fcc Cu Σ5(310)[001] STGB (Ni on a host site at the boundary), GB coverage of one Ni atom per 0.20 nm², uniaxial strain along the GB normal at 0 K with no lateral strain, 40-site bicrystal supercell, shortest dimension 3.6 Å, 12 Å between GBs, zero strain at the solute-free bicrystal length, positive in tension; RPBE (remark: the boundary hardly binds this guest, so it's unlikely to reach this coverage); normal traction at 0% strain 1.1 GPa; normal traction at 3% strain 5.1 GPa; normal traction at 6% strain 8.0 GPa; normal traction at 9% strain 10.2 GPa; normal traction at 12% strain 11.9 GPa; normal traction at 13.5% strain 12.6 GPa